When aqueous Ge-O scission with HF as the etching species (Ge(OH)₃-OSiH₃ cluster for SiGe oxide) (4 further explicit waters, etchant at 1 mol/L, associative path) is calculated with ωB97M-V/C-PCM//B3LYP-D4 (remark: this method missed its lab check), the G(reactant complex) − G(separated reactants) at 25 °C is 31.2 kJ/mol, the ΔG‡(TS1) vs. separated reactants (Ge–F formation, 25 °C) is 38.0 kJ/mol, the ΔG of the first intermediate (adduct) vs. separated reactants at 25 °C is 28.6 kJ/mol, the relative free energy of the second transition structure (H transfer) at 25 °C, with the sum of the isolated reactants set to zero is 26.4 kJ/mol, the ΔG(separated reactants → adduct Int2) at 25 °C is 22.3 kJ/mol and the G(TS3, Ge-O breaking) − ΣG(isolated reactants) at 25 °C is 26.8 kJ/mol.

We ran r2SCAN-D4/SMD//B3LYP-D4 on the aqueous oxidation of the Si-Si bond of Si(SiH3)F2-SiH3 (a cluster model of silicon) by HO2⁻ (6 further explicit waters, etchant at 1 mol/L, multistep oxidation) (remark: this method missed its lab check) and found that its G(reactant complex) − G(separated reactants) at 25 °C is 14.0 kJ/mol, its ΔG of the first intermediate (adduct) vs. separated reactants at 25 °C is 5.7 kJ/mol, its relative free energy of the second transition structure (H transfer) at 25 °C, with the sum of the isolated reactants set to zero is 2.4 kJ/mol, its ΔG(separated reactants → adduct Int2) at 25 °C is -37.7 kJ/mol, its TS3 ΔG relative to infinitely separated reactants, Si-O bond formation, Si-Si bond cleavage, O-O bond cleavage and H transfer, 25 °C is -43.9 kJ/mol and its product-complex free energy at 25 °C, referenced to the free reactants is -577.6 kJ/mol.

We ran ωB97M-V/C-PCM//B3LYP-D4 on the aqueous cleavage of the Si-N bond of Si(SiH3)2(NH2)-NHSiH3 (a cluster model of silicon-rich nitride) by water (3 further explicit waters, in pure water, associative path) (remark: this method missed its lab check) and found that its G(reactant complex) − G(separated reactants) at 25 °C is 23.9 kJ/mol, its Gibbs free energy difference ΔG at 25 °C of transition state 1 (Si-O formation accompanied by H transfer) with respect to the sum of the isolated reactants is 84.6 kJ/mol, its ΔG of the first intermediate (adduct) vs. separated reactants at 25 °C is 9.1 kJ/mol, its free energy of the second transition state (2 hydrogen transfers) with respect to the isolated reactants at 25 °C is 83.5 kJ/mol, its ΔG(separated reactants → adduct Int2) at 25 °C is 43.5 kJ/mol and its ΔG(isolated reactants → TS3) at 25 °C with Si-N bond breaking and H transfer in TS3 is 65.3 kJ/mol.

When Si–O bond cleavage in SiF₃-OGa(OH)₂(H₂O) (gallium silicate cluster model) by H₃PO₄ in aqueous solution (3 further explicit waters, etchant at 1 mol/L, associative path) is calculated with r2SCAN-D4/SMD//B3LYP-D4 (remark: this method missed its lab check; includes the metal's uptake of water; the metal may hold too few waters; forms with a further bridge, which can be much lower, were left out), the G(reactant complex) − G(separated reactants) at 25 °C is -35.6 kJ/mol, the ΔG‡(TS1) vs. separated reactants (Si–O formation, 25 °C) is -2.6 kJ/mol, the ΔG of the first intermediate (adduct) vs. separated reactants at 25 °C is -21.9 kJ/mol, the free energy of the second transition state (2 hydrogen transfers) with respect to the isolated reactants at 25 °C is -7.4 kJ/mol, the ΔG(separated reactants → adduct Int2) at 25 °C is -17.3 kJ/mol and the free energy of the Si–O bond-forming transition state TS3 relative to the isolated reactants at 25 °C is 0.3 kJ/mol.

We ran r2SCAN-D4/SMD//B3LYP-D4 on the aqueous cleavage of the Si-Sb bond of SiH2(OH)-SbH2 (a cluster model of antimony-doped silicon) by acid hydrolysis with H3O⁺ (3 further explicit waters, etchant at 1 mol/L, associative path) (remark: this method missed its lab check; probably too high, as the hydronium must stay beside the bond) and found that its G(reactant complex) − G(separated reactants) at 25 °C is 28.9 kJ/mol, its free energy of transition state TS1 above the separated reactants, transfer of 2 H, 25 °C is 100.1 kJ/mol, its ΔG(IM1) vs. separated reactants (bond intact, 25 °C) is 86.1 kJ/mol, its ΔG(separated reactants → adduct Int2) at 25 °C is 95.8 kJ/mol, its ΔG(isolated reactants → TS3) at 25 °C with Si-Sb bond breaking and H transfer in TS3 is 95.9 kJ/mol and its product-complex free energy at 25 °C, referenced to the free reactants is -33.2 kJ/mol.

We ran ωB97M-V/C-PCM//B3LYP-D4 on the breaking of the Si-N bond by OH⁻(aq) in SiN_x modeled as the cluster Si(OH)₃-NHSiH₃ (6 further explicit waters, etchant at 1 mol/L, associative path) (remark: this method missed its lab check) and found that its G(reactant complex) − G(separated reactants) at 25 °C is -20.6 kJ/mol, its Gibbs activation energy ΔG‡ of TS1 measured from the separate reactants (2 H transfers with formation of the Si-O bond, 25 °C) is 37.2 kJ/mol, its ΔG of the first intermediate (adduct) vs. separated reactants at 25 °C is 13.1 kJ/mol, its free energy of the second transition state (2 hydrogen transfers) with respect to the isolated reactants at 25 °C is 42.8 kJ/mol, its ΔG(separated reactants → adduct Int2) at 25 °C is 22.9 kJ/mol and its product-complex free energy at 25 °C, referenced to the free reactants is -44.2 kJ/mol.

When the aqueous cleavage of the Ge-Ge bond of Ge(OH)2-Ge on an edge of a ten-atom cage cut from germanium and capped with H, as on a (100) face (a cluster model of germanium) by OH⁻ (3 further explicit waters, etchant at 1 mol/L, associative path) is calculated with PBE0-D3(BJ)/SMD//B3LYP-D4 (remark: this method missed its lab check), the G(reactant complex) − G(separated reactants) at 25 °C is 1.0 kJ/mol, the ΔG‡(TS1) vs. separated reactants (Ge–O formation, 25 °C) is 41.7 kJ/mol, the ΔG of the first intermediate (adduct) vs. separated reactants at 25 °C is 38.0 kJ/mol, the Gibbs free energy of TS2 (Ge–Ge bond cleavage) relative to the separated reactants at 25 °C is 57.9 kJ/mol, the Gibbs free energy change at 25 °C from the separated reactants to the second intermediate, with the bond broken and a new group bonded to the central atom is 31.9 kJ/mol and the Gibbs free energy of TS3 (H transfer) relative to the separated reactants at 25 °C is 74.1 kJ/mol.

We ran PBE0-D3(BJ)/SMD//B3LYP-D4 on hydrolysis of the Si–Ge bond in the SiGe cluster model Si(OH)₃-Ge(SiH₃)₃ by H2O in aqueous solution (3 further explicit waters, in pure water, associative path) (remark: this method missed its lab check) and found that its G(reactant complex) − G(separated reactants) at 25 °C is -0.9 kJ/mol, its ΔG of the first intermediate (adduct) vs. separated reactants at 25 °C is 59.7 kJ/mol, its Gibbs free energy ΔG at 25 °C of the second transition state, in which the Si–Ge bond breaks and H is transferred, referenced to infinitely separated reactants is 56.4 kJ/mol, its Gibbs free energy change at 25 °C from the separated reactants to the second intermediate, with the bond broken and a new group bonded to the central atom is 25.2 kJ/mol and its product-complex free energy at 25 °C, referenced to the free reactants is -54.9 kJ/mol.